Calculated properties

HfNiGe in Pnma, r2SCAN structure, axes b < a < c; HSE06 + Boltzmann transport with a constant mean free path (remark: the same calculation in r2SCAN missed its lab check; its Fermi surface is small, so slight doping could change this greatly; so anisotropic that a polycrystal's value can lie far from the mean); ordinary weak-field Hall coefficient at 295 K (negative if electron-like) (field along a) -290 ×10⁻¹⁰ m³/C; ordinary weak-field Hall coefficient at 295 K (negative if electron-like) (field along b) 68.1 ×10⁻¹⁰ m³/C; ordinary weak-field Hall coefficient at 295 K (negative if electron-like) (field along c) 138 ×10⁻¹⁰ m³/C; ordinary weak-field Hall coefficient at 295 K (negative if electron-like) (averaged over directions) -27.9 ×10⁻¹⁰ m³/C
Al5W in P6322, 0.2 at.% excess W; r²SCAN + dilute-defect thermodynamics (remark: this method missed its lab check on diffusion in compounds; a lower path may exist); effective activation energy at 300 °C of diffusion by the W antisite-vacancy pair, formation plus migration (in the basal plane) 2.89 eV; effective activation energy at 300 °C of diffusion by the divacancy, formation plus migration (in the basal plane) 8.22 eV
the reaction Al(CH3)2Cl* → Al(CH3)2* + Cl* on Al-terminated θ-CuAl2(001) precovered with 21.9 Cu per nm², 1.46 nm² cell; harmonic transition-state theory on optB88-vdW//rev-vdW-DF2 (remark: the same calculation in rev-vdW-DF2 missed its lab check on clean surfaces' barriers; the surface itself rearranges; the layer rearranges into a lower form than its reference; an adsorbed state may be short-lived; it may split as it lands; the layer has a lower arrangement that the search missed; the barrier may be too high, as the path starts above the reactants' lowest state; counts from the reactant's rearranged layer; the top may be too high, as its layer is in a higher form than the reactant's; the layer is metastable); log10 of the forward rate constant in s⁻¹ (200 °C) 2.6; log10 of the forward rate constant in s⁻¹ (300 °C) 4.4; log10 of the forward rate constant in s⁻¹ (400 °C) 5.7
YAl3N4 in Cm, interstitial Na, an ordered alloy; r2SCAN; distance from the Na atom to its nearest neighbour, N (charge +1) 2.31 Å
the first transition state in the aqueous cleavage of the Si-F bond of Si(OSiH3)2(OH)-F (a cluster model of fluorinated SiO2) by OH⁻, 3 further explicit waters, etchant at 1 mol/L, associative path; at this point: Si-O forms and 2 H transfers; B3LYP-D4/C-PCM; Si-F distance (bond to the leaving group) 1.665 Å; magnitude of the imaginary frequency 141 cm-1; Si-O distance (forming bond) 2.251 Å; angle between the forming bond and the bond to the leaving group 178 degrees
the gas-phase dissociative ionization e⁻ + GeMeCl3 → GeMeCl2 + Cl⁺ + 2 e⁻; CCSD(T)//ωB97X-D3(BJ) (remark: not checked against measurements); thermochemical threshold energy at 0 K 16.97 eV
gaseous V(SH)4, name: tetrakis(sulfanyl)vanadium; ωB97M-V without VV10//ωB97X-D3(BJ) (remark: not checked against measurements); mean static electronic polarizability 19.5 Å³
a-InGaZnO (In:Ga:Zn = 3:1:2), O atom (bonded to 3 In and 1 Ga; 3.98 Å from the defect) at interstitial H (charge -1; as a hydroxyl; nearest metals Ga at 2.4 Å, In at 2.6 Å, In at 2.7 Å, Zn at 3.3 Å and In at 3.6 Å); HSE06 on r²SCAN geometries (remark: such values missed their lab check; a learned potential made the glass; it may ionize in a larger cell; metals trap two of the electrons, and in HSE06 such forms are almost never as stable as charge +1); quadrupole coupling C_Q of ¹⁷O 2.62 MHz
fluorinated In<sub>2</sub>O<sub>3</sub>(111) surface of the bixbyite phase at a F coverage of 3.4 nm⁻², reaction In* + F* + H(Me2amd)(g) → In(Me2amd)* + HF(g) (Me2amd = N,N'-dimethylacetamidinate) at a top In atom (originally bonded to 3 O and 3 F), A = 1.78 nm² per surface cell; r²SCAN+rVV10 (remark: not checked against measurements; a state may be metastable); reaction energy of the ligand's uptake 0.10 eV
monoclinic HfO<sub>2</sub>, titanium interstitial; HSE06 (remark: a lower state may be missing; this method missed its lab check on levels); emission width at 300 K (hole capture at charge +2) 0.63 eV
amorphous InGaZnO4 of low density (5.53 g/cm³), In atom (bonded to 5 O; 3.35 Å from the defect) at an O vacancy holding one H (charge -1; as H on metal; the missing O was bonded to 1 In, 1 Ga and 2 Zn; nearest metals Zn at 1.9 Å, Ga at 1.9 Å, In at 2.3 Å, Zn at 2.4 Å and Ga at 3.5 Å); LAK on r²SCAN geometries (remark: such values missed their lab check, which had only other elements; a learned potential made the glass; it may ionize in a larger cell; metals trap two of the electrons, and in HSE06 such forms are almost never as stable as charge +1); quadrupole coupling C_Q of ¹¹⁵In -94 MHz
NH<sub>3</sub>* → NH<sub>2</sub>* + H* on the N-terminated ε-TaN(10-11) surface; rev-vdW-DF2; N-H distance in the transition state (breaking bond) 1.40 Å; magnitude of the transition state's imaginary frequency (rigid slab) 1426 cm-1; net Bader charge on the adsorbate in the transition state -0.06 e; zero-point correction to the forward barrier -0.16 eV
otherwise H-covered 4H-SiC(000-1), reaction H(g) + F* → HF(g) (abstraction by a radical) at a surface C atom, a neighbouring C bears H, 0.98 nm² cell; r²SCAN+rVV10 (remark: not checked against measurements); adsorption energy before reaction (negative if bound) -0.08 eV; reaction energy (from the separated reactants to the separated products) -1.64 eV; reaction energy (from the separated reactants to the adsorbed products, before desorption) -2.10 eV; desorption energy of the gaseous product 0.46 eV
gas-phase dissociative ionization e⁻ + MgH(NHMe) → MgH + NHMe⁺ (rearranged) + 2 e⁻; r²SCAN-D4//ωB97X-D3(BJ) (remark: not checked against measurements); thermochemical threshold energy at 0 K 9.11 eV
process e⁻ + InCl(OH)<sub>2</sub> → InCl(OH) + OH⁻ (dissociative attachment, gas phase); ωB97M-V//ωB97X-D3(BJ) (remark: not checked against measurements); thermochemical threshold energy at 0 K 1.80 eV
gas-phase dissociative electron attachment e⁻ + TMCTS → C4H15O4Si4 (SMILES C[Si]1O[SiH](C)O[SiH](C)O[SiH](C)O1) + H⁻, parent molecule: 2,4,6,8-tetramethylcyclotetrasiloxane; PBE0-D3(BJ)//ωB97X-D3(BJ) (remark: not checked against measurements); thermochemical threshold energy at 0 K 3.25 eV